Computed values

Y5SnTe4 (space group I4/m), neutral Sn interstitial (Sn_i), 30-atom supercell, elemental reference states / vdW-DF3-opt2 (remark: doubtful: it includes the strain energy of another functional's geometry) / formation energy E_f 3.03 eV
V3Mo5N8 (space group P-6m2), Ti substituting for V (site 1 of 2), 16.7% Ti / v2-sregTM / spin polarization around the Fermi energy -4.08 % / total spin moment m_s of the cell 1.362 Bohr magnetons / largest atomic spin magnetic moment 0.438 Bohr magnetons